{"formula": "ordered Sc0.625Al0.375N", "sg": "Pmmm", "xc": "SevenNet-l3i5 (machine-learned potential)", "formation energy [eV atom⁻¹]": -1.6}